Q: What does r²SCAN molecular dynamics give for the recoil ejection of HfCl2 from the surface of rearranged form of bare monoclinic HfO2(001), then modified (O replaced by 2 Cl: 5.7 per nm²) (kick along the outward normal to the group HfCl2 as a whole, which has 1 Hf-O and 2 Hf-Cl bonds to the surface and whose Hf lies 1.98 Å below the highest atom, 1.06 nm² cell at 0 K, one trajectory after a recoil of 3.963 eV, the departing fragment being the kicked atoms with any ligands that hung on them, less any that have broken away) (remark: may be off, as the trajectory didn't conserve energy well)?
A: The perpendicular kinetic energy of the ejecting fragment, t = 596.02 fs is 0.29 eV, the perpendicular kinetic energy of the ejecting fragment, t = 749.02 fs is 0.06 eV and the perpendicular kinetic energy of the ejecting fragment, t = 887.02 fs is 0.25 eV.